First-principles data

SmPtGe (Pnma) by r²SCAN → optical reflectivity R at 450 nm 40 %, optical reflectivity R at 550 nm 42 %, optical reflectivity R at 633 nm 48 %, optical reflectivity R at 650 nm 48 %
Ni3Bi2 (Ibam) by r²SCAN → optical reflectivity R at 450 nm 44 %, optical reflectivity R at 550 nm 47 %, optical reflectivity R at 633 nm 52 %, optical reflectivity R at 650 nm 52 %
Sr2ScRh4As3 (P-4m2) by r²SCAN → optical reflectivity R at 450 nm 44 %, optical reflectivity R at 550 nm 41 %, optical reflectivity R at 633 nm 46 %, optical reflectivity R at 650 nm 45 %
La2Pt4B (P21/m) by r²SCAN → optical reflectivity R at 450 nm 47 %, optical reflectivity R at 550 nm 47 %, optical reflectivity R at 633 nm 51 %, optical reflectivity R at 650 nm 52 %